DFT results

Formula & Symmetry & Case & Functional & Result \\
\hline
4H-CSi & P63mc & pair made of a B-on-Si substitution and a C-on-Si antisite defect, 4H polytype, charge 0, spin 1/2, on the quasi-cubic site of Si and the quasi-cubic site of Si, about C1 symmetry, nucleus: C with 4 C at 1.57 to 1.67 Å, part of the defect, 1.57 Å from the atom with the most spin & DD-PBE0 on HSE06 geometries & ¹³C isotropic hyperfine parameter a_iso -21.3 MHz; ¹³C anisotropic hyperfine parameter b (A∥ = a + 2b) 0.71 MHz; spin-up minus spin-down electron count in the atom's Voronoi cell -0.006 electrons \\
diamond (C) & - & Rh on a lattice site, charge 0, spin 1/2, about C3v symmetry, nucleus: C with 4 C at 1.52 to 1.55 Å, 2.26 Å from the atom with the most spin, mean of 3 alike & HSE06 hybrid DFT & ¹³C isotropic hyperfine parameter a_iso 38.2 MHz; ¹³C anisotropic hyperfine parameter b (A∥ = a + 2b) 3.09 MHz; spin-up minus spin-down electron count in the atom's Voronoi cell 0.028 electrons; integrated s spin density inside the atomic PAW sphere 0.005 electrons; integrated p spin density inside the atomic PAW sphere 0.014 electrons \\